Calculated properties

Crystal, System, Method, Remark, Formation energy [eV per atom]
Cr1 O6 W1, 2D form, GGA-PBEsol, doubtful: it includes the strain energy of another functional's geometry, -1.78